DFT results

Q: What does SevenNet-0 (machine-learned potential) give for Ca₂CoNi₃ (C2/m) (under uniaxial strain of +1.2% in the [010] direction)?
A: The energy relative to the unstrained cell is 0.615 meV/atom and the uniaxial stress, positive in tension is 1.046 GPa.

Task: estimate the PET-OMAD-S (machine-learned potential) result for BaCaCdSb₂ (Cmc2₁) (under uniaxial strain of +1% in the [100] direction).
Answer: energy relative to the unstrained cell 0.595 meV/atom and uniaxial stress, positive in tension 0.580 GPa

Q: What does rMS-RPBEl give for TaNi₄Al₅ (P4/mmm) ((001) in-plane biaxial strain of +1.5%) (remark: doubtful)?
A: The energy relative to the unstrained cell is 3.405 meV/atom.

Q: What does SevenNet-l3i5 (machine-learned potential) give for NbRu₃O₈ (C2/m) ((001) in-plane biaxial strain of +1%)?
A: The energy relative to the unstrained cell is 1.294 meV/atom and the mean in-plane stress, positive in tension is 1.901 GPa.

Q: What does SevenNet-l3i5 (machine-learned potential) give for 211 MAX phase Ti₂AlC (uniaxial ε_[0001] = +2%, ε⊥ = 0)?
A: The energy relative to the unstrained cell is 4.263 meV/atom and the uniaxial stress, positive in tension is 4.734 GPa.

Task: estimate the PET-MAD-S 1.6 (machine-learned potential) result for γ-TiCu (strained +1.5% in shear between [110] and [001]).
Answer: energy relative to the unstrained cell 0.928 meV/atom and shear stress 1.385 GPa

Task: estimate the GGA-PBEsol result for LaLuO3 (P3m1) (+1.6% biaxial strain in the (11-20) plane).
Answer: energy relative to the unstrained cell 2.973 meV/atom and mean in-plane stress, positive in tension 2.236 GPa

Q: What does r²SCAN+D3(BJ) give for Hg₂SO₄ (P2/c) ((001) in-plane biaxial strain of -1.2%)?
A: The energy relative to the unstrained cell is 1.088 meV/atom and the mean in-plane stress, positive in tension is -0.702 GPa.

Q: What does r²SCAN give for PbHfS₃ (R3c) (biaxially strained by -2.4% in the (0001) plane, cell otherwise fixed) (remark: doubtful: two programs disagree under PBEsol)?
A: The energy relative to the unstrained cell is 18.93 meV/atom.

Q: What does rigid-ion Morse (force field) give for cubic BaZrO3 (Pm-3m) (-3% biaxial strain in the (110) plane, other dimensions held)?
A: The energy relative to the unstrained cell is 39.18 meV/atom and the mean in-plane stress, positive in tension is -15.36 GPa.

Task: estimate the GGA-PBEsol result for CuAgHgSnTe₄ (I-4) (biaxially strained by +2.25% in the (001) plane, cell otherwise fixed).
Answer: energy relative to the unstrained cell 9.099 meV/atom and mean in-plane stress, positive in tension 2.223 GPa

Task: estimate the r²SCAN result for In5P2Bi2Sb (C2) (-1.5% biaxial strain in the (001) plane).
Answer: energy relative to the unstrained cell 3.766 meV/atom and mean in-plane stress, positive in tension -1.276 GPa